beta-Si3N4 (P63/m), (0001) surface, 7.3 Å film | LDA | E_vac − E_CBM: 4.20 eV; vs lab value: Si3N4 (amorphous): electron affinity = 2.1 eV
ordered Rb₀.₅K₀.₅H (R-3m, no. 166), neutral K antisite on the Rb site, 28-atom supercell, elemental reference states | PBE+D3 (remark: doubtful: it includes the strain energy of another functional's geometry) | energy of formation: 0.01 eV
alpha-tin monoxide (P4/nmm, tetragonal) | SevenNet-l3i5 (machine-learned potential) (remark: doubtful: it includes the strain energy of another functional's geometry) | ΔE_f: -1.28 eV/atom; vs lab value: formation enthalpy = -286 kJ/mol, or -1.48 eV/atom (tetragonal)
GeSi₅N₈ (I4̄, tetragonal), Al replacing Si (AlSi) (site 2 of 2), dopant: Al, 20% | PBEsol+D3(BJ) | net magnetic moment of the simulation cell (spin only): 1 μB | max. atomic spin moment m_s: 0.053 μB